* Pb2ZnO2I2 (C2/m): r2SCAN+rVV10 mean distance between the zinc site and the 2 closest atoms 1.889 Å